- Ag2Bi2SeTe3 [C2/m]: HSE06 atomic volume 28.8 A^3/atom
- CaMgS2 [Cmcm]: GGA-PBEsol low-frequency dielectric constant 21.0
- CdCl4Na2 [Cmmm]: GGA-PBEsol atomic volume 24.8 A^3/atom
- CdInAlO4 [Imma]: r²SCAN conduction-band effective mass 0.26 m_0
- AgBa2O4Sc [P4/mmm]: MACE-MPA-0+D3(BJ) (machine-learned potential) (remark: without LO-TO splitting) highest Γ-point phonon frequency 561 cm^-1
- Co2GaHf [P4/mmm], -3% (001) biaxial strain: MACE-MPA-0 (machine-learned potential) total energy per atom referenced to zero strain 14.45 meV per atom, average in-plane normal stress (+ tensile, − compressive) -5.758 GPa
- Hg3Mg2Se3Te3Zn [Cm]: mTASK hole effective mass mh* harmonically averaged over directions 0.231 m_0
- CFO3RbSr [P-6m2]: GGA-PBEsol calculated direct band gap 4.242 eV